DFT results

CsTl2HgCl5 (I4/mcm); r²SCAN+rVV10; number of 5p electrons per cesium atom in filled states 6.0; VBM-referenced center of mass of the occupied Cs 5p partial DOS -6.72 eV; number of 6s electrons per thallium atom in filled states 1.9; VBM-referenced center of mass of the occupied Tl 6s partial DOS -3.16 eV; number of 6p electrons per thallium atom in filled states 0.8; number of 5d electrons per mercury atom in filled states 10
LaCu$_{2}$Sb$_{2}$O$_{4}$Te$_{2}$ (No. 139); r²SCAN+rVV10; R(450 nm) 25 %; R(550 nm) 23 %; R(633 nm) 29 %; R(650 nm) 30 %